rhombohedral nickel carbide
functional: rev-vdW-DF2
density of states within about 0.4 eV of the Fermi level: 0.618 states/eV per atom

Mg6GaSn in P4/mmm
functional: r2SCAN+D3(BJ)
density of states within about 0.4 eV of the Fermi level: 0.346 states/eV per atom

HfZrAsP in P-3m1, neutral V_Hf, 32-atom cell
functional: GGA-PBEsol
density of states within about 0.4 eV of the Fermi level: 0.365 states/eV per atom

Ta10Ge5Si in F222, neutral V_Ge (10-fold site), 32-atom cell
functional: HSEsol
density of states within about 0.4 eV of the Fermi level: 0.252 states/eV per atom

Ca3Mg3In8 in C2/m, neutral Mg_Ca (17-fold site), 28-atom cell
functional: GAM
density of states within about 0.4 eV of the Fermi level: 0.433 states/eV per atom

Mg3Zr2 in R-3m, Cd_Mg (next to 9 Mg and 3 Zr), 16.7% Cd
functional: MS1
density of states within about 0.4 eV of the Fermi level: 0.697 states/eV per atom

aluminum (Al) in I4/mmm, Cd_Al, 1 in 36
functional: SCAN
density of states within about 0.4 eV of the Fermi level: 0.392 states/eV per atom

TiMo5PtAl in Pmm2, neutral V_Ti, 32-atom cell
functional: HSE06
remark: doubtful: the average over energy may be far from the value at the Fermi level itself, and can even change the other way
density of states within about 0.4 eV of the Fermi level: 0.660 states/eV per atom

Hf3ZrIn3 in P63/m
functional: HISS
density of states within about 0.4 eV of the Fermi level: 0.448 states/eV per atom

ZrTi3Pd12 in P4/mmm, neutral Zr_Pd (site 1 of 5), 32-atom cell
functional: r²SCAN
density of states within about 0.4 eV of the Fermi level: 0.435 states/eV per atom

HfTiGe4 in C2/m, Zr substituting for Ti, 1 in 6
functional: GGA-PBEsol
density of states within about 0.4 eV of the Fermi level: 0.582 states/eV per atom

Nb2NiAl3 in P63/mmc, neutral V_Al, 36-atom cell
functional: r2SCAN+rVV10
density of states within about 0.4 eV of the Fermi level: 0.578 states/eV per atom

Ba2Cd2Sb3 in C2/m, Zn_Cd (site 1 of 2), 1 in 8
functional: GGA-PBEsol
remark: doubtful: it relaxed to a cell whose proportions differ from the given one's by over 8%
density of states within about 0.4 eV of the Fermi level: 0.084 states/eV per atom

In2PSb in P-3m1, neutral Sb vacancy (site 1 of 2), 36-atom cell
functional: r2SCAN+SOC
density of states within about 0.4 eV of the Fermi level: 0.357 states/eV per atom

Ag2Fe2Rh8Al3Ga in I4/mmm
functional: HSE06
density of states within about 0.4 eV of the Fermi level: 0.253 states/eV per atom
spin polarisation near the Fermi level: -29.40 %
largest spin moment on one atom: 3.692 μB

Ag2GaGeTe4 in I-4
functional: r2SCAN+SOC
density of states within about 0.4 eV of the Fermi level: 0.312 states/eV per atom